When GeC (P3m1) is calculated with optB88-vdW, the calculated E$_{g}$^dir is 2.842 eV.

We ran B3LYP on cubic K$_{2}$TeCl$_{6}$ (Fm-3m) (at 4 gigapascals) and found that its calculated E$_{g}$^dir is 3.732 eV.

When Ge$_{3}$Si$_{3}$N$_{8}$ (R3) (under uniaxial strain of +1.5% in the [0001] direction) is calculated with PBE0@PBE, the calculated E$_{g}$^dir is 5.028 eV.

We ran GGA-PBE on ScInGa$_{2}$O$_{6}$ (R3) (+1.5% biaxial strain parallel to (0001), zero out-of-plane strain) and found that its calculated E$_{g}$^dir is 2.460 eV.